Simulation summary

When ZrTaSe<sub>2</sub>Te<sub>2</sub> [P3m1] is calculated with LAK, the D(E) averaged from about 0.2 eV below to about 0.2 eV above E<sub>F</sub> is 0.484 states/eV per atom.
When C54 TiGe<sub>2</sub> (+1% equibiaxial strain in (001), other strain components zero) is calculated with optB86b-vdW, the D(E) averaged from about 0.2 eV below to about 0.2 eV above E<sub>F</sub> is 0.376 states/eV per atom, the strain energy is 2.320 meV per atom and the average in-plane stress (tensile positive) is 2.374 GPa.
When TiNiCuAl [F-43m] (under 8 GPa pressure) is calculated with SCAN, the D(E) averaged from about 0.2 eV below to about 0.2 eV above E<sub>F</sub> is 0.455 states/eV per atom and the average v<sub>F</sub> is 3.477 10⁵ m/s.
We ran r2SCAN on Sr4ZnIn [P4/mmm] and found that its D(E) averaged from about 0.2 eV below to about 0.2 eV above E<sub>F</sub> is 0.786 states/eV per atom, its Drude ħω_p (rms average over x, y and z) is 3.396 eV, its Drude plasma frequency for light polarized in the basal plane is 3.461 eV, its ħω_p,c is 3.261 eV, its product of resistivity and electron mean free path, averaged over directions is 21.50 10⁻¹⁶ Ω m² and its in-plane ρλ product is 20.72 10⁻¹⁶ Ω m².